Calculated properties

- cubic AgHf2S4 (#227): HSE density of states within about 0.4 eV of the Fermi level 0.339 states/eV per atom, shear modulus (Hill average) 21.66 GPa, Young's modulus (Hill average) 59.80 GPa, elastic constant C11 104.7 GPa, elastic constant C12 72.31 GPa, elastic constant C44 26.31 GPa
- hexagonal IrB (#187), (11-20) face, 4.5-Å-thick slab: r²SCAN work function 5.49 eV
- tetragonal AlRbO2 (#122): r2SCAN+D3(BJ)-ATM formation energy -2.82 eV per atom
- monoclinic CaP2N4 (#9), P-site Sb (SbP) (site 2 of 2), sublattice concentration 1/8: HSE calculated widest gap near the Fermi level 3.748 eV, calculated gap between filled and empty levels 3.748 eV
- Zn2MgSrGe2, (11-20)-cut slab, ~9 Å thick, indexed on the ordered crystal's axes, outermost Zn replaced by In: r²SCAN work function 3.94 eV
- rhombohedral RhCsSe2 (#160): MS-PBEl hole mass (harmonic mean over directions) 1.221 m_e
- tetragonal PtRh2Mg (#123), neutral Mg vacancy (VMg), calculated in a cell of 32 atoms: HSE density of states within about 0.4 eV of the Fermi level 0.530 states/eV per atom
- KDP-type H6AsNO4, N-site P (PN), sublattice concentration 1/4: DD-r2SCANH calculated widest gap near the Fermi level 8.625 eV, calculated gap between filled and empty levels 8.625 eV
- orthorhombic Zn2CdMgSe4 (#25), neutral Se vacancy (VSe) (next to 2 Cd and 2 Zn), calculated in a cell of 32 atoms: HSE mean outward shift of the defect site's first shell of neighbours -0.136 Å, largest shift of a host atom 0.697 Å
- monoclinic Co3Ir6ScZr2 (#12): BEEF-vdW density of states within about 0.4 eV of the Fermi level 1.149 states/eV per atom, spin polarisation near the Fermi level -14.07 %, largest spin moment on one atom 0.486 μB
- monoclinic ordered Sn0.6Ge0.4Se2 (#12), 2D slab, layer count 1: r2SCAN+D3(BJ) cleavage energy 0.31 J/m²
- tetragonal ScGdGe (#139), (100) face, 4.2-Å-thick slab: HSE net magnetic moment 2.67 μB per atom
- orthorhombic CoFe3B2 (#42): GGA-PBEsol density of states within about 0.4 eV of the Fermi level 0.832 states/eV per atom, spin polarisation near the Fermi level -12.37 %, largest spin moment on one atom 1.818 μB, energy of mixing from Fe2B and Co2B in the I4/mcm structure -9.218 meV/atom
- YTaGe (I4/mmm): r2SCAN+SOC density of states within about 0.4 eV of the Fermi level 0.809 states/eV per atom
- orthorhombic ordered NbAs0.125P0.875 (#38), P-site S (SP) (site 4 of 5), sublattice concentration 1/14: PET-OMat-S (machine-learned potential) substitution energy -0.22 eV
- monoclinic W3La2O12 (#15): HSE calculated widest gap near the Fermi level 5.380 eV, calculated gap between filled and empty levels 5.380 eV